DFT results

orthorhombic gallium orthoniobate(010) surface in Cmmm, film 10.0 angstroms in thickness
functional: HSE06@PBE
VBM depth below vacuum: 8.42 eV

Fe2Ni3, (100) film, about 7 Å thick ({211} on the underlying cubic axes), with Pt for the outermost Fe
functional: GGA-PBEsol
electron work function: 5.25 eV

HfZr5N6 in P2/m, O substituting for N (site 2 of 4), 1 in 12
functional: GGA-PBEsol
a-axis length: 5.570 Å
unit-cell edge length b: 3.213 Å
c: 7.869 Å
avg. dopant–NN distance (6 neighbors): 2.328 Å
change in average atomic volume: 0.065 %

rhombohedral AlInO3 in R3m
functional: r²SCAN
remark: doubtful: it includes the strain energy of another functional's geometry
heat of formation: -2.58 eV per atom

trigonal MoWS3Se in P3m1, Fe incorporated on the Mo sublattice (Fe_Mo), 1-in-4 replacement
functional: PBE+D3(BJ)
a-axis length: 3.177 Å
c: 12.23 Å
avg. dopant–NN distance (6 neighbors): 2.380 Å
change in average atomic volume: -0.529 %

cubic ordered Hf0.75Ti0.25N in Pm-3m, neutral vacant N site (Va_N) (next to 4 Hf and 2 Ti), 32-site supercell, all Δμ = 0 relative to the elemental phases
functional: GGA-PBE
defect formation energy: 3.06 eV

orthorhombic ordered Ni2Ge0.5Si0.5 in Pmn21
functional: GGA-PBE
remark: doubtful: it includes the strain energy of another functional's geometry
heat of formation: -0.36 eV per atom

monoclinic BiSb3Se4Te2 in Pm, two-dimensional (2D) nanosheet, 2-layer slab
functional: HSE06
computed band gap E_g: 0.83 eV

ZrTi3Te4P2, sheet
functional: PET-OMAD-S (machine-learned potential)
heat of formation: -1.00 eV per atom

pyrite-type ruthenium ditelluride(001) surface, film 6.4 angstroms in thickness
functional: GGA-PBEsol
computed lowest direct band-gap energy E_dir: 0.318 eV

orthorhombic Sn3Se2Te(100) surface in Immm, film 4.4 angstroms in thickness
functional: GGA-PBEsol
conduction band minimum below the vacuum level: 3.61 eV

beta-tungsten diphosphide(010) surface, film 16.8 angstroms in thickness
functional: GGA-PBE
⟨d_NN⟩: 2.290 Å
slab thickness d between the centres of the outermost atoms: 15.84 Å
shortest interatomic distance d_min: 2.160 Å

Sn2GeSi in Cm, (010) surface, 11.0 Å film
functional: GGA-PBEsol
⟨d_NN⟩: 2.632 Å
slab thickness d between the centres of the outermost atoms: 8.620 Å
shortest interatomic distance d_min: 2.489 Å

rhombohedral ordered Ca0.5Ba0.5S(11-20) surface in R-3m, film 8.5 angstroms in thickness
functional: HSE06@PBE
VBM depth below vacuum: 4.81 eV

rhombohedral AlZnScO4 in R3m
functional: r²SCAN
second-order elastic constant C33: 315.1 GPa
second-order elastic constant C44: 67.09 GPa
Voigt-Reuss-Hill Poisson ratio ν_VRH: 0.327
polycrystalline longitudinal sound velocity: 8.118 km s⁻¹
S-wave velocity of the polycrystalline material: 4.114 km s⁻¹
θ_D^el: 621.6 K

tetragonal Co2SrAs2 in I4/mmm
functional: optB88-vdW
average DOS within approximately ±0.2 eV of the Fermi level: 1.022 states/eV per atom

monoclinic Sn3MgO4 in Cm, two-dimensional (2D) nanosheet, 1 monolayer
functional: PBE+D3(BJ)
⟨d_NN⟩: 2.106 Å
out-of-plane distance between the outermost atoms: 8.361 Å
a-axis length: 4.324 Å
unit-cell edge length b: 5.241 Å

rhombohedral HfCaO2F2(11-20) surface in R3m, film 5.5 angstroms in thickness
functional: HSE06@PBE
computed lowest direct band-gap energy E_dir: 6.192 eV

trigonal SnCd2Se3 in P-3m1, Sb incorporated on the Sn sublattice (Sb_Sn), 1-in-4 replacement
functional: GGA-PBEsol
average DOS within approximately ±0.4 eV of the Fermi level: 0.138 states/eV per atom

monoclinic ordered Ge0.5Si0.5O2 in P21, neutral vacant O site (Va_O) (site 2 of 4), 24-atom simulation cell
functional: HSE06@PBE
computed largest gap near E_F: 5.578 eV
computed E_gap (HOMO-LUMO): 5.578 eV

tetragonal Zn2Ni2SbAs in P4mm, neutral Sb antisite on the As site (Sb_As), 24-site supercell, all Δμ = 0 relative to the elemental phases
functional: MACE-MPA-0 (machine-learned potential)
defect formation energy: -0.11 eV

monoclinic ordered Ge0.75Si0.25O2 in P2/m, neutral Si antisite on the Ge site (Si_Ge) (site 2 of 2), 48-site supercell, all Δμ = 0 relative to the elemental phases
functional: GGA-PBEsol
remark: doubtful: it includes the strain energy of another functional's geometry
defect formation energy: -3.09 eV

rhombohedral ordered Cd0.5Hg0.5Te in R3m
functional: PET-OMAD-S (machine-learned potential)
average volume per atom: 34.4 Å3/atom

Pt2Sn3 in P63/mmc, (0001) surface, 6.5 Å film
functional: GGA-PBEsol
surface energy per unit area: 0.88 J/m2